DFT results

DFT-HSE06 gives H(O) (4-fold site) in pyrochlore In2O7Si2 (1/28 substitution) a calculated largest spacing between adjacent energy levels near the Fermi level of 3.753 eV and a calculated ε(lowest unoccupied) − ε(highest occupied) of 0.000 eV.
DD-RSH-CAM gives BiGaO3 (#26) a calculated largest spacing between adjacent energy levels near the Fermi level of 4.259 eV and a calculated ε(lowest unoccupied) − ε(highest occupied) of 4.259 eV.